Computed values

Within r²SCAN, Ni in an interstitial position in YSc$_3$O$_6$ in Ia$\bar{3}$ is found to have a binding energy of a single interstitial Ni atom of -3.41 eV, a volume change on inserting one Ni atom of 7.8 Å3 and a change in total magnetic moment of the cell on adding one Ni atom of 0.00 Bohr magnetons. A neutral vacant vanadium site in Ti$_2$VO$_4$ in C2/m was studied in r2SCAN+U, where its change in total supercell magnetisation on introducing a vacancy equals 1 Bohr magnetons. KNi$_3$Ge$_2$ in P6$_3$/mmc was studied in r²SCAN, where its elongation of the equilibrium crystal shape equals 1, its ECS flatness equals 1.82, its dominant facet family's share of the equilibrium crystal shape (ECS) area equals 40 %, its ⟨γ⟩_Wulff equals 0.87 J/m², its formation energy of a 5-nanometer particle equals -0.089 eV/atom and its sphericity of the equilibrium crystal shape equals 0.89. Within r²SCAN, CaAg10Al2 in Fmmm is found to have a bulk modulus K of 90 GPa. Within r2SCAN+U (on a learned potential's structures, which DFT didn't relax again where its forces were small, with any size correction from that potential's own relaxations), inverse spinel diiron nickel tetraoxide in P4$_1$22 (ion: O, by: vacancy, directions: 3) (remark: here with no correction for the supercell's size) is found to have an oxygen vacancy migration energy for three-dimensional diffusion of 1.16 eV. Within r²SCAN, bismuth ruthenium oxide pyrochlore is found to have a rigidity modulus of 87 GPa and an E-modulus of 226 GPa. Within r²SCAN, TlAgTe$_2$ in P4/nmm is found to have a net spin moment of 0.00 μ_B/atom. The (110) surface of Zr6Pd7Al16 in Fm-3m was studied in r2SCAN+rVV10, where its surface energy γ equals 1.95 J/m². K$_6$Ti$_2$O$_7$ in P2$_1$/c was studied in HSE, where its calculated minimum direct energy gap equals 5.04 eV. Within PET-MAD, on structures that it relaxed and DFT didn't, a CaLaNi$_2$Si$_2$(10$\bar{1}$2) slab in P$\bar{3}$m1 (remark: on (10−12), with the saddle 0.05 eV below the gas) is found to have a dissociative adsorption barrier of gas-phase NH$_3$ (MLIP, on MLIP-relaxed structures) of 0.00 eV. Within r²SCAN, Cu$_6$Ge in R$\bar{3}$ is found to have a cell volume per atom of 11.9 Å³ per atom. Within r²SCAN, GaAlO2 in R-3m is found to have a bulk modulus K of 177 GPa. Within r2SCAN with the RPA's correction, a neutral vacant W site in ordered W$_{0.875}$Mo$_{0.125}$ in Im$\bar{3}$m is found to have a RPA-corrected E$_{vac}$ (most electronegative element) of 3.93 eV. Within DD-RSH-CAM with spin-orbit coupling, CuMg2GaSe4 in I-42m is found to have a calculated bandgap energy of 2.99 eV. Interstitial Mg in Ca5Ga6O14 in Cmc21 was studied in r2SCAN, against HSE06's band edges, where its donor level below the CBM equals 1.03 eV and its depth ΔE of the deepest defect level from the closer of E$_c$ and E$_v$ equals 1.03 eV. Within r²SCAN, a neutral vacant N site in Zr$_5$TiN$_6$ in C2/m (N-rich) is found to have a formation enthalpy of 3.44 eV. Bi$_{14}$O$_{20}$(SO$_4$) in Cm was studied in the study of doping limits (r2SCAN, against HSE06's band edges), where its n-type Fermi-level pinning position below the conduction band edge equals 1.16 eV and its p-type pinning level E$_{pin}$ − E$_{VBM}$ equals 1.39 eV. Ag$_2$AlBO$_4$ in I$\bar{4}$ was studied in HSE, where its calculated minimum direct energy gap equals 2.87 eV and its calculated band gap in the presence of spin-orbit coupling equals 2.44 eV. Within r²SCAN, Th$_2$Zn$_2$Te in R$\bar{3}$m is found to have a density of 9.21 g/cm3, an energy relative to the most stable decomposition products of -60 meV/atom, an atomization energy per atom of 4.17 eV/atom and a D(E$_F$) of 0.42 per eV per atom. Fe$_2$Co$_5$Be in Pbam was studied in r²SCAN, where its calculated bandgap energy equals 0.00 eV. a Co$_5$Ga$_3$(010) slab in Cmmm was studied in r²SCAN, where its surface energy γ equals 1.82 J/m². a SrAu$_3$In$_3$(120) slab in Pmmn was studied in r²SCAN, where its work function equals 3.89 eV. Within the study of doping limits (r2SCAN+rVV10, against HSE06's band edges), CdAlBiTe in R3m is found to have an n-type Fermi-level pinning position below the conduction band edge of -0.40 eV and a p-type pinning level E$_{pin}$ − E$_{VBM}$ of 0.21 eV. a Cu$_{54}$Au$_{11}$(10$\bar{1}$0) slab in P$\bar{6}$ was studied in r²SCAN (remark: on the Au side of (10−10), next to Cu), where its E$_a$(H$_2$O* dissociation, r2SCAN) equals 0.75 eV, its kinetic barrier to dissociative adsorption of H$_2$O gas with the r2SCAN meta-GGA equals 0.25 eV, its final-state energy for H$_2$O dissociation onto adjacent sites (r2SCAN) equals -0.78 eV and its energy of the H$_2$O dissociation transition state with the r2SCAN functional equals 0.249 eV. Within r²SCAN, an ordered MgSn$_{0.5}$Ge$_{0.5}$Sb$_{0.0625}$P$_{1.9375}$(20$\bar{3}$) slab in P1 is found to have a surface energy γ of 0.81 J/m². Within BEEF-vdW, on RPBE's structures, a Sr$_2$Rh$_3$P$_3$(001) slab in Immm is found to have a BEEF-vdW adsorption energy of CO of -1.28 eV. Within the study of adsorption in BEEF-vdW (on RPBE's structures), a ZrCuGe$_2$(112) slab in P4/nmm is found to have a BEEF-vdW uncertainty in the adsorption energy of OH of 0.19 eV, a standard deviation of the chlorine adsorption energy over the BEEF-vdW ensemble of 0.15 eV and a BEEF-vdW ensemble uncertainty in the adsorption energy difference between Cl and OH of 0.07 eV. Within HSE, Sr$_4$As$_2$O in I4/mmm is found to have a calculated bandgap energy of 1.83 eV. Within r²SCAN, a LaNi$_4$Cu(11$\bar{2}$0) slab in P$\bar{6}$m2 is found to have a work function of 3.73 eV. The (21$\bar{3}$4) surface plane of TlBiTe$_2$ (thallium bismuth ditelluride) in R$\bar{3}$m was studied in r2SCAN+rVV10, where its surface energy γ equals 0.41 J/m². a Li$_3$TlNb$_8$O$_{22}$(1$\bar{2}$2) slab in P1 was studied in r²SCAN, where its surface energy γ equals 0.83 J/m². Within HSE, Cu$_2$HgGeSe$_2$S$_2$ in C2 is found to have a calculated minimum direct energy gap of 0.76 eV and a calculated band gap in the presence of spin-orbit coupling of 0.74 eV.